Computed values

1. MoTe<sub>2</sub>, isolated sheet, 180°-twisted bilayer with Te in the hollow position: PBEsol ionization energy 4.9 eV
2. Bi<sub>2</sub>Se<sub>2</sub>Te, isolated sheet, parallel-stacked bilayer, Se on top of Bi: PBE+D3(BJ) ionization energy 5.5 eV
3. In2S3, sheet, two layers, turned 180°, S over S: HSEsol ionization energy 7.5 eV
4. NiClBr, isolated sheet, parallel-stacked bilayer, Cl on top of Ni: MS2 (remark: doubtful) ionization energy 6.1 eV